Calculated properties

PBEsol on r²SCAN geometries predicts that scandium diffusion by exchange with a vacancy in diniobium nitride (Nb$_2$N) [P$\bar{3}$1m] (on the Nb sublattice, in a pair with one Nb vacancy) (remark: not checked against measurements) has a vacancy–solute binding energy, positive for attraction of -0.03 eV.
PBEsol on r²SCAN geometries predicts that Cd migration by the vacancy mechanism in TiC [Fm-3m] (on Ti's site, paired with a vacancy of Ti) (remark: not checked against measurements) has a vacancy–solute binding energy, positive for attraction of 2.75 eV.
PBEsol on r²SCAN geometries gives hafnium diffusion by exchange with a vacancy in RuTi [Pm$\bar{3}$m] (on the Ti sublattice, in a pair with one Ti vacancy) (remark: not checked against measurements) a vacancy–solute binding energy, positive for attraction of 0.11 eV.
PBEsol on r²SCAN geometries gives K migration by the vacancy mechanism in IrAl [Pm-3m] (on Ir's site, paired with a vacancy of Ir) (remark: not checked against measurements) a vacancy–solute binding energy, positive for attraction of 0.09 eV.
PBEsol on r²SCAN geometries predicts that Cd migration by the vacancy mechanism in Ti5Si3 [P63/mcm] (on Ti's site, paired with a vacancy of Ti) (remark: not checked against measurements) has a vacancy–solute binding energy, positive for attraction of 0.27 eV.
PBEsol on r²SCAN geometries gives Ir migration by the vacancy mechanism in NiSi2 [Fm-3m] (on Ni's site, paired with a vacancy of Ni) (remark: not checked against measurements) a vacancy–solute binding energy, positive for attraction of 0.00 eV.
DFT-r2SCAN gives platinum diffusion by exchange with a vacancy in hafnium carbide (HfC) [Fm$\bar{3}$m] (on the Hf sublattice, in a pair with one Hf vacancy) (remark: not checked against measurements) a vacancy–solute binding energy, positive for attraction of 1.92 eV.
DFT-r2SCAN predicts that zinc diffusion by exchange with a vacancy in niobium carbide (NbC) [Fm$\bar{3}$m] (on the Nb sublattice, in a pair with one Nb vacancy) (remark: not checked against measurements) has a vacancy–solute binding energy, positive for attraction of -0.08 eV.